First-principles data

Compound & Space group & System & Theory & Remark & Result \\
\hline
amorphous Ga2O3 & - & Ga atom (bonded to 5 O; 3.44 Å from the defect) at interstitial H (charge -1; as H on metal; nearest metals Ga at 1.5 Å, Ga at 1.9 Å, Ga at 2.9 Å, Ga at 3.2 Å and Ga at 3.3 Å) & DFT-r2SCAN & not checked against measurements; a learned potential made the glass; usually not the lowest form at this charge; without the cell's charged background, about 0.2 eV higher per unit of positive charge; with the core hole its sign may differ & initial-state ΔBE(Ga 1s) vs. the Ga mean in the defect-free film 0.39 eV; defect-induced initial-state shift in the Ga 1s binding energy of the same atom -0.08 eV \\
aqueous Ge-O scission with HCl as the etching species (GeH2(SiH3)-OH cluster for SiGe) & - & with 3 extra water molecules treated explicitly, 1 mol L⁻¹ preassembled etchant, via an associative pathway & DLPNO-CCSD(T)/CBS//B3LYP-D4 plus ωB97M-V/SMD solvation & this method missed its lab check & free energy of the pre-reaction complex with respect to the isolated reactants at 25 °C 8.1 kJ mol⁻¹; Gibbs free energy of the first transition state (Ge-Cl bond formation and 2 H transfers) relative to the separated reactants at 25 °C 30.7 kJ mol⁻¹; free energy of the adduct intermediate relative to the isolated reactants at 25 °C -7.5 kJ mol⁻¹; Gibbs free energy of the product complex relative to the separated reactants at 25 °C -12.0 kJ mol⁻¹ \\
gaseous BHMeCl & - & name: chloro(methyl)borane & r2SCAN-D4//ωB97X-D3(BJ) & - & adiabatic ionization energy (AIE) 10.34 eV \\
Be and Ge co-doped wurtzite GaN (8.33% and 8.33% of cation sites, respectively) & - & zero external stress, random alloy modelled by one Ga40Be4Ge4N48 SQS & r2SCAN+rVV10 & - & Q_Bader(Ga), mean 1.66 e; Q_Bader(Be), mean 1.73 e; Q_Bader(Ge), mean 2.07 e; Q_Bader(N), mean -1.70 e \\
gas-phase HCl activation by Co(CO)3 through oxidative addition to yield CoHCl(CO)3 & - & - & r2SCAN-D4//ωB97X-D3(BJ) & the same calculation in ωB97M-V missed its lab check on transition metals' reaction enthalpies; the path may end in a higher isomer of the product & ΔH of reaction at 298 K -61.3 kJ mol⁻¹ \\
(0001) face of ruthenium with 25% of its hcp hollows filled by oxygen in a 2×2 superstructure & - & Ru atom (in C7H9Ru; bonded to 5 C, and to O and 4 Ru of the surface) of the adsorbed product of the step Ru(EtCp)2 → Ru(EtCp)* + EtCp*, θ = 0.99 nm⁻² & r2SCAN ΔSCF on r2SCAN+rVV10 geometries & not checked against measurements; the product may have lower forms; less sure for a transition metal in a compound & core-level Ru 3d5/2 binding-energy shift (relative to Ru bonded to 10 C in gaseous Ru(EtCp)2, after adding the adsorbate-free surface's work function) -0.30 eV; initial-state part of the Ru 3d5/2 shift (relative to Ru bonded to 10 C in gaseous Ru(EtCp)2, after adding the adsorbate-free surface's work function) 2.54 eV; final-state (screening) part of the Ru 3d5/2 shift (relative to Ru bonded to 10 C in gaseous Ru(EtCp)2, after adding the adsorbate-free surface's work function) -2.84 eV \\
reduced-density amorphous SiO2 & - & reaction Si-O + HF → Si-F + H-O of one molecule with one Si-O bond, one bond chosen as representative, 1.62 Å long, coordination 4 O at the attacked Si and 2 Si at the leaving O, angle at that O 125° & r2SCAN+rVV10 & the glass is a bond-switching model; the attacked bond doesn't fully break & ZPE(TS) − ZPE(free gas) − ZPE(empty glass) 0.01 eV; zero-point vibrational energy correction to the reaction energy (isolated molecule and bare glass as reactants) 0.09 eV \\
(2×1)-reconstructed Si(100) surface with each dimer capped by one OH and one H and all OH on the same side of the row & - & band of the Si-H stretch of SiH bonded to three Si (2 modes per cell) at the reacting site before the step O-H* + MoO2Cl2 → O-MoO2Cl* + HCl, 1.2 nm² supercell & DFT-PBEsol & not checked against measurements & infrared intensity per cell for polarization perpendicular to the surface 28 km/mol \\
the second intermediate in the aqueous cleavage of the Y-O bond of YF2(H2O)-OY(OH)2(H2O) (a cluster model of Y2O3) by HF & - & 3 further explicit waters, etchant at 1 mol/L, a path on which the metal first binds the new group; at this point: with the bond whole and a new group other than water on the metal & B3LYP-D4/C-PCM & - & length of the Y–O bond to the leaving group 2.515 Å \\
wurtzite AlN doped with 6.25% B on the cation sites & - & fully relaxed, single Al45B3N48 SQS, single domain & DFT-HSE06 & not checked against measurements & 33 component of the piezoelectric stress tensor e 1.47 C m⁻²; 31 component of the piezoelectric stress tensor e -0.57 C m⁻²; 15 component of the piezoelectric stress tensor e -0.27 C m⁻²; e31,f -0.99 C m⁻² \\
InGaZnO4 in a low-density amorphous state at 4.75 g/cm³ & - & O atom (bonded to 2 In and 1 Zn; 3.91 Å from the defect) at an O vacancy (charge +2; the missing O was bonded to 2 In and 1 Ga; nearest metals In at 2.1 Å, In at 2.3 Å, Ga at 2.7 Å, Ga at 3.3 Å and Ga at 3.9 Å) & DFT-r2SCAN & such values missed their lab check; a learned potential made the glass & nuclear quadrupole coupling constant C_Q of ¹⁷O 4.01 MHz; asymmetry ηQ of the quadrupole coupling tensor 0.62 \\
bare Pt(111) & - & reaction MoCl5 → MoCl4* + Cl* at a full inhibitor layer of acetylacetone (enol) (bound by Hacac → C5H7O2* + ½ H2; 2.4 per nm²), 1.67 nm² cell & r2SCAN+rVV10 & not checked against measurements; a surface atom is drawn up, over an unknown barrier; the inhibitors move aside, over an unknown barrier & ΔEr for forming the adsorbed products from the non-interacting reactants 0.15 eV \\
In-Ga-Zn oxide (amorphous, 5:1:6 metal atomic ratio) & - & O atom (bonded to 3 In and 2 Zn at 2.10 to 2.29 Å), quenched sample no. 4, free of defects & DFT-r2SCAN & such values missed their lab check; a learned potential made the glass & nuclear quadrupole coupling constant C_Q of ¹⁷O -1.38 MHz; asymmetry ηQ of the quadrupole coupling tensor 0.76 \\
4L MoS2 (AbA/BcB/CaC/AbA) & - & stacking listed bottom to top, anions in uppercase, symmetric dual-gate doping, electronic temperature 300 K, fixed atomic positions & rev-vdW-DF2 & not checked against measurements & fraction of free carriers localised on layer 3 from the bottom at a hole concentration of 1×10¹³ cm⁻² 0.46; fraction of free carriers localised on layer 4 from the bottom at a hole concentration of 1×10¹³ cm⁻² 0.21; fraction of free carriers localised on layer 1 from the bottom at a hole concentration of 0.3×10¹³ cm⁻² 0.04; fraction of free carriers localised on layer 2 from the bottom at a hole concentration of 0.3×10¹³ cm⁻² 0.26; fraction of free carriers localised on layer 3 from the bottom at a hole concentration of 0.3×10¹³ cm⁻² 0.49; fraction of free carriers localised on layer 4 from the bottom at a hole concentration of 0.3×10¹³ cm⁻² 0.20 \\
beta-Si3N4 & P6_3/m & vacancy-Mg pair (VN–MgSi), charge -2, spin 1/2, on the N site with 3 Si at a mean 1.73 Å, about Cs symmetry, nucleus: N with 2 Si at 1.66 Å and 1 Mg at 2.00 Å, 3.05 Å from the atom with the most spin & r2SCAN on HSE06 geometries & - & Voronoi atomic spin population ρ 0.018 electrons \\
surface reaction MoO(C6H6)_ads → Mo(C6H6)_ads + O_ads on Mo(110) with 10.7 × 10¹⁴ cm⁻² of preadsorbed O & - & 1.12 nm² surface supercell & harmonic transition-state theory on rev-vdW-DF2 & this method missed its lab check on clean surfaces' barriers; the layer rearranges into a higher form than its reference, and a lower one may exist; the layer has a lower arrangement that the search missed; the barrier may be far too high, as the path may not begin at the reactant's lowest pose; only an estimate, as no saddle converged; may be too fast, as any rise to the separated fragments isn't counted & log10 kf(200 °C) in s⁻¹ -4.6; log10 kf(300 °C) in s⁻¹ -1.6; log10 kf(400 °C) in s⁻¹ 0.5 \\
the gas-phase reaction MoOCl4 + SiH3OH → MoO(OSiH3)Cl3 + HCl & - & second reactant: a molecular model of a lone silanol, in its smallest model; surface modeled: silica & r2SCAN-D4//ωB97X-D3(BJ) & not checked against measurements & enthalpy of activation at 298 K (singlet pathway, from separated reactants) 4.1 kJ mol⁻¹ \\
the gas-phase ion-pair formation e⁻ + Sn(OH)(Me-amd) → Sn(Me-amd)⁺ + OH⁻ + e⁻ & - & Me-amd: N,N'-dimethylacetamidinato & r2SCAN-D4//ωB97X-D3(BJ) & not checked against measurements & thermochemical threshold Eth(0 K) 7.99 eV \\
dissociation step *TiH(NH2) → *TiH + *NH2 on the (100) facet of TiN terminated by both N and Ti & - & - & r2SCAN+rVV10//rev-vdW-DF2 & the same calculation in rev-vdW-DF2 missed its lab check & activation energy (Ea) relative to the adsorbed reactant state 1.95 eV \\
gas-phase reaction CHCCHO → CHCCO + H & - & - & a collision-limit estimate on ωB97M-V//PBE0-D3(BJ) with Lindemann falloff & not checked against measurements & log10 of the upper-bound first-order rate constant (s⁻¹) at 300 °C under 100 Pa of N2 -17.9 \\
non-crystalline In-Zn oxide of metal composition In:Zn = 1:2 & - & In atom (neighbours O at 2.13, 2.14, 2.14, 2.21, 2.21 and 2.51 Å; nearest metal Zn at 3.14 Å; 4.32 Å from the defect) at interstitial H (charge 0; as H on metal; nearest metals Zn at 1.7 Å, Zn at 1.8 Å, Zn at 2.9 Å, In at 3.1 Å and Zn at 3.2 Å) & LAK on r2SCAN geometries & a learned potential made the glass; this form is never the stable one in HSE06 & integrated s spin density within the atom's PAW sphere -0.002 electrons; spin-up minus spin-down p occupancy of the atom's PAW sphere -0.002 electrons; d-projected spin population within the atomic PAW sphere 0.000 electrons \\
the gas-phase dissociative electron attachment e⁻ + EtSH → CH2CH2SH + H⁻ & - & parent molecule: ethanethiol & PBE0-D3(BJ)//ωB97X-D3(BJ) & not checked against measurements & thermochemical threshold Eth(0 K) 3.52 eV \\
gas-phase dissociative ionization e⁻ + AsH(tBu) → AsH⁺ + tBu + 2 e⁻ & - & - & CCSD(T)//ωB97X-D3(BJ) & not checked against measurements & thermochemical threshold Eth(0 K) 11.76 eV \\
hydroxylated monoclinic ZrO2(-111), with 2.3 terminal OH, 2.3 bridging OH and 2.3 H2O per nm² & - & reaction O-H* + GaMe3 → O-GaMe2* + CH4 (first ligand exchange), surface cell area 1.33 nm² & transition-state theory on HSE06-D3(BJ)//r2SCAN+rVV10 & r2SCAN+rVV10 missed its lab check on barriers & log10 of the reaction rate per free site in s⁻¹ from the gas at 1 Torr and 200 °C 3.9; log10 of the reaction rate per free site in s⁻¹ from the gas at 1 Torr and 300 °C 3.1; log10 of the reaction rate per free site in s⁻¹ from the gas at 1 Torr and 400 °C 2.6 \\
ZnSe & - & B interstitial (B_i) & DFT-HSE06 & a lower state may be missing; the host's gap may be too narrow; this method missed its lab check & (+1/+3) charge transition level above the VBM 0.84 eV; (+1/+3) charge transition level below the CBM 1.58 eV \\
Cu2O(100) with 5.6 bridging OH per nm² (a model of copper's native oxide) & - & tetrakis(ethylmethylamido)hafnium adsorbed, 1.43 nm² cell & HSE06-D3(BJ)//r2SCAN+rVV10 & not checked against measurements & adsorption energy for molecular (undissociated) adsorption, negative if favourable -1.60 eV \\
In-Ga-Zn oxide (amorphous, 1:1:4 metal atomic ratio) & - & H atom (neighbours Zn at 1.64 Å (which has 3 O), Zn at 1.78 Å (4 O); nearest O at 2.49 and 2.57 Å) at interstitial H (charge -1; as H on metal; nearest metals Zn at 1.6 Å, Zn at 1.8 Å, In at 2.9 Å, Zn at 3.0 Å and In at 3.3 Å) & DFT-r2SCAN & such values missed their lab check, which had only other elements; a learned potential made the glass; usually not the lowest form at this charge & quadrupolar coupling C_Q(²H) 0.061 MHz; asymmetry ηQ of the quadrupole coupling tensor 0.38 \\
Cr-substituted polar orthorhombic Hf0.5Zr0.5O2 with Cr on 6.25% of cation sites and 1.56% of the O sites vacant to compensate it & - & zero external stress, random alloy modelled by one Hf15Zr15Cr2O63 SQS & DFT (LDA) & not checked against measurements & unit-cell dimension a 5.185 Å; lattice constant b 4.986 Å; lattice constant c 4.998 Å \\
gaseous ZrCpCl2 & - & name: dichloro(cyclopentadienyl)zirconium & ωB97M-V//ωB97X-D3(BJ) & a ground state's spin is unsure; spin-contaminated & ΔE_relax (anion, neutral geometry → anion geometry) -0.16 eV \\
cubic AlSb & F-43m & Se_Sb at the ISF on the (111) plane, charge state +1 & r2SCAN (VASP) & not checked against measurements; uncertain by about 0.005 eV from the potential step across the fault & dopant segregation energy at the site closest to the fault plane, taken from the side of the polar fault with the lower dopant energy, negative values meaning segregation is favored 0.005 eV; dopant segregation energy at the most favorable site near the fault, taken from the side of the polar fault with the lower dopant energy, negative values meaning segregation is favored 0.004 eV \\
ligand-exchange pathway from RhCl(CO)2 + BH3 to RhH(CO)2 + BH2Cl in the gas phase & - & - & transition-state theory with Eckart tunneling on ωB97M-V//ωB97X-D3(BJ) & not checked against measurements; in ωB97M-V at 300 °C it's limited by collisions, so only an upper bound; overstated, as the saddle lies below the reactants; the pair may be trapped as a complex & log10 of the ratio of reaction rate to collision rate at 100 °C in the high-pressure limit 0.0; log10 of the ratio of reaction rate to collision rate at 200 °C in the high-pressure limit 0.0; log10 of the ratio of reaction rate to collision rate at 300 °C in the high-pressure limit 0.0; log10 of the ratio of reaction rate to collision rate at 400 °C in the high-pressure limit 0.0 \\
Sr-substituted polar orthorhombic ZrO2 with Sr on 3.12% of cation sites and 1.56% of the O sites vacant to compensate it & - & coherent with the (001) plane of the polar phase at -2% biaxial strain, in its own most stable orientation, one SQS supercell (Zr31SrO63) & r2SCAN+rVV10 & not checked against measurements & pseudocubic lattice parameter, shortest axis 4.965 Å; median of the three pseudocubic lattice parameters 5.176 Å; longest edge of the pseudocubic cell 5.302 Å \\